| Compound | Space group | Case | Functional | Remark | Axial ¹⁸¹Ta hyperfine coupling b (A∥ = a + 2b) [MHz] |
|---|---|---|---|---|---|
| ordered Hf0.5Zr0.5O2 | Pc | complex of a substitutional Y impurity at the Zr site and a substitutional Ta impurity at the Hf site, polar orthorhombic phase, Hf and Zr in alternate (001) planes, charge -1, spin 1/2, about C1 symmetry, nucleus: Ta with 7 O at 1.95 to 2.29 Å, part of the defect and with the most spin | HSE | transition-metal guests' couplings missed their lab check; the orbital term is left out, and may be large; the isotropic part lacks core polarization; in a test radical the isotropic part was over 25% off the all-electron value | -73.2 |